{"compound": "TlGaSTe", "space_group": "P3m1, trigonal", "system": "+1% biaxial strain in the (0001) plane", "method": "vdW-DF3-opt1", "volume per atom [Å³/atom]": 28.9}